Calculated properties

[B2GP-PLYP-D3(BJ)//ωB97X-D3(BJ)] gaseous InHMe, name: hydrido(methyl)indium (remark: not checked against measurements): vertical ionisation energy (VIE) = 7.16 eV, adiabatic IP = 6.19 eV, electron affinity (vertical) = 0.80 eV, adiabatic electron affinity EA_ad = 1.25 eV, anion VDE = 1.52 eV
[HSE06 on r2SCAN geometries] amorphous InGaZnO4 of low density (5.24 g/cm³), In atom (bonded to 5 O; 3.90 Å from the defect) at an O vacancy holding two H (charge 0; as two H on metals; the missing O was bonded to 2 Ga and 2 Zn; nearest metals Ga at 1.8 Å, Zn at 2.1 Å, Ga at 2.7 Å, Zn at 2.7 Å and Zn at 3.6 Å) (remark: such values missed their lab check, which had only other elements; a learned potential made the glass; includes a lasting rearrangement of the glass): ¹¹⁵In quadrupolar coupling constant C_Q = 172 MHz
[harmonic transition-state theory on optB88-vdW//rev-vdW-DF2] reaction Al(CH3CH(CH2)CH3)2(Cp)* → Al(CH3CH(CH2)CH3)(Cp)* + CH3CH(CH2)CH3* on Al-terminated RuAl(100) (remark: the same calculation in rev-vdW-DF2 missed its lab check on barriers): log10 of the rate constant of the forward reaction in s⁻¹ at 200 °C = 5.2, log10 of the rate constant of the forward reaction in s⁻¹ at 300 °C = 6.5, log10 of the rate constant of the forward reaction in s⁻¹ at 400 °C = 7.5, log10 of the reverse rate coefficient in s⁻¹ per surface site at 300 °C, for unit coverages of the reacting species = 5.9, log10 γ at 300 °C, γ = reaction probability per gas-surface collision = 0.0
[binary-encounter-Bethe (BEB) theory on Hartree-Fock orbitals with an ωB97M-V threshold] gaseous As(tBu), name: (tert-butyl)arsenic (remark: not checked against measurements): rate coefficient for ionization by electron impact (Maxwell–Boltzmann distribution, k_BT_e = 2 eV) = 7.4e-16 m³/s, rate coefficient for ionization by electron impact (Maxwell–Boltzmann distribution, k_BT_e = 3 eV) = 4.6e-15 m³/s, rate coefficient for ionization by electron impact (Maxwell–Boltzmann distribution, k_BT_e = 5 eV) = 2.5e-14 m³/s, rate coefficient for ionization by electron impact (Maxwell–Boltzmann distribution, k_BT_e = 10 eV) = 1.1e-13 m³/s
[HISS] 3C-SiC, silicon-site nickel, overall spin moment 2 μB when the defect charge is 0, 3 μB when it is -1 (remark: such values missed their lab check): spectral width of the emission at T = 0 K (e⁻ capture, initial q = 0) = 0.36 eV, spectral width of the emission at T = 0 K (h⁺ capture, initial q = -1) = 0.35 eV
[HSE06 on r2SCAN geometries] α-cristobalite SiO2(101) with 4.9 Si-CH3 per nm², recoil ejection of H from the surface, 1.63 nm² slab at 0 K, outermost H launched along the outward normal, 1 bond to substrate C (remark: not checked against measurements): energy required to fully detach neutral H without re-optimisation of any atomic positions = 4.91 eV
[r2SCAN+rVV10] rutile TiO2 with 1 Sn for Ti in 8 formula units, (110) film at +2% biaxial strain, space group Cm (remark: not checked against measurements): average bond length at the Ti sites = 1.953 Å, shortest Ti–X bond (X = any bonded atom) = 1.819 Å, effective co-ordination number of titanium = 5.5, maximum Ti displacement from the ideal position = 0.23 Å, average bond length at the Sn sites = 2.061 Å, shortest Sn–X bond (X = any bonded atom) = 2.055 Å
[RPBE//rev-vdW-DF2] fragmentation of adsorbed CoH(PF3)3 into CoH(PF3)2 and PF3 adspecies on Si-terminated CoSi2(111): ETS − EIS, with the adsorbed reactant as initial state = 0.76 eV